Within PBE+U, Eu2Zn15Ge2 (R-3m) is found to have an a-axis lattice constant of 9.351 Å and a c-axis length of 13.07 Å. Within MACE-MPA-0 (machine-learned potential), LaBiSc2O6 (P-3m1) is found to have a B0 of 132 GPa.